DFT-HSE06 predicts that SnSi₂O₆ in C2, no. 5 (at the lattice parameters of GeSi₂O₆) has a computed bandgap energy of 5.21 eV.
LAK predicts that HfSnO₄ in Cmmm, no. 65 has a computed bandgap energy of 3.38 eV.
PET-MAD-S 1.6 (machine-learned potential) predicts that ordered W₀.₇₅Mo₀.₂₅O₃ in Pmm2, no. 25 (+2.25% equibiaxial strain in (001)) has an E_strain of 16.47 meV/atom and an average of the two in-plane principal stresses (tension taken as positive) of 8.417 GPa.
DFT-PBEsol gives CdFe2O4 in I41/amd (+2% biaxial strain in the (001) plane) a unit-cell parameter a of 6.146 Å, a c of 8.683 Å, a ρ of 5.834 g/cm³, an avg. NN distance rNN of 2.034 Å, a minimum distance from Fe to its nearest neighbors of 2.013 Å and a largest Fe–ligand distance in the first coordination shell of 2.048 Å. In experiments on unstrained CdFe2O4 (spinel, Fd-3m), the density is 5.76 g/cm³ (X-ray density).